Simulation summary

formula	symmetry	system	method	remark	result
Co₃TeO₈	#186	-	r2SCAN+U	-	per-axis rms displacement of Co atoms from equilibrium at 298 K 0.053 Å; per-axis rms displacement of Te atoms from equilibrium at 298 K 0.050 Å; per-axis rms displacement of O atoms from equilibrium at 298 K 0.066 Å
CaCd2Sb2	P-3m1	holes	r2SCAN+SOC	The undoped crystal's own electrons and holes change the coefficient by 10 μV/K or more up to 10¹⁸ per cm³ at 600 K and up to 10¹⁹ at 900 K, and the second set's often at heavier doping and lower temperature too. Those values, of which some even have their sign reversed, hang on the gap, and on giving electrons and holes the same relaxation time. r2SCAN usually makes a gap too narrow. HSE06 gives these bands a gap of 0.56 eV	maximum S²σ/τ at 300 K for abs(S) ≥ 100 μV/K 4.5 ×10¹⁰ W/(m K² s)
BaLaCuO₂(BO₃)	#100	-	r2SCAN and HSE06	-	frequency of the highest polar LO mode 1323 cm-1
intermetallic HfSn	#198	-	PBEsol+SOC	-	temperature coefficient of resistivity at 300 K 0.34 % per K; electrical resistivity at 77 K 28 μΩ cm; resistivity of a 8 nm nanowire along the most favorable of the three axes at 300 K 140 μΩ cm; current-weighted average electron MFP ⟨ℓ⟩ at 300 K 1.4 nm; Drude relaxation time at 300 K 4.0 fs; carrier thermal conductivity at 300 K according to the Wiedemann–Franz law 5.8 W/m-K
ZnGa2Se2S2	C2	holes	HSE06+SOC	-	Seebeck coefficient S at T = 900 K and doping concentration 1e+18 cm⁻³ 716 μV K⁻¹; Seebeck coefficient S at T = 900 K and doping concentration 1e+19 cm⁻³ 519 μV K⁻¹; Seebeck coefficient S at T = 900 K and doping concentration 1e+20 cm⁻³ 327 μV K⁻¹; Seebeck coefficient S at T = 900 K and doping concentration 1e+21 cm⁻³ 164 μV K⁻¹
Ni₃FeSe₄ (nickel iron selenide)	#215	-	r2SCAN+U and HSE06	signs depend on the cell's orientation	piezoelectric strain coefficient d31 -1.8 pC/N; piezoelectric strain coefficient d32 -0.4 pC/N; piezoelectric strain coefficient d33 0.9 pC/N; piezoelectric strain coefficient d34 0.4 pC/N; piezoelectric strain coefficient d35 -0.9 pC/N; piezoelectric strain coefficient d36 9.2 pC/N
Ca(SCN)₂·4H₂O	#154	-	r2SCAN and r2SCAN+rVV10	-	largest linear electro-optic coefficient 0.95 pm/V; maximum electro-optic figure of merit n³r 4.18 pm/V; highest n³r normalized by the relative permittivity in the field direction 0.86 pm/V
MnTaO4	C2/m	at 600 K	r2SCAN+U	-	a-axis κph within one 100 nm crystallite 2.0 W/m-K; intragranular κ_lat along the b axis (grain size 100 nm) 4.0 W/m-K; lattice thermal conductivity κL of an individual 100 nm crystallite along the c axis 2.9 W/m-K
AgCuAl₂O₄ (silver copper aluminum oxide)	#187	temperature: 300 K	r2SCAN	-	frequency below which phonons contribute 50% of κL 144 cm-1; frequency below which phonons contribute 90% of κL 401 cm-1
K₃Cu₃P₂ (potassium copper phosphide)	#166	electron carriers	r2SCAN+SOC	-	maximum S²σ/τ at 300 K for abs(S) ≥ 100 μV/K 13 ×10¹⁰ W/(m K² s)
Cs₃BAs₂	#15	electron carriers	r2SCAN+SOC	-	Seebeck coefficient S at T = 600 K and doping concentration 1e+18 cm⁻³ -623 μV K⁻¹; Seebeck coefficient S at T = 600 K and doping concentration 1e+19 cm⁻³ -426 μV K⁻¹; Seebeck coefficient S at T = 600 K and doping concentration 1e+20 cm⁻³ -236 μV K⁻¹; Seebeck coefficient S at T = 600 K and doping concentration 1e+21 cm⁻³ -74 μV K⁻¹
YScN₂ (yttrium scandium nitride)	#166	electron carriers	r2SCAN+SOC	The undoped crystal's own electrons and holes change the coefficient by 10 μV/K or more up to 10¹⁸ per cm³ at 600 K and up to 10¹⁹ at 900 K, and the second set's often at heavier doping and lower temperature too. Those values hang on the gap, and on giving electrons and holes the same relaxation time. r2SCAN usually makes a gap too narrow. HSE06 gives these bands a gap of 0.94 eV	Seebeck coefficient S at T = 900 K and doping concentration 1e+18 cm⁻³ -143 μV K⁻¹; Seebeck coefficient S at T = 900 K and doping concentration 1e+19 cm⁻³ -258 μV K⁻¹; Seebeck coefficient S at T = 900 K and doping concentration 1e+20 cm⁻³ -203 μV K⁻¹; Seebeck coefficient S at T = 900 K and doping concentration 1e+21 cm⁻³ -69 μV K⁻¹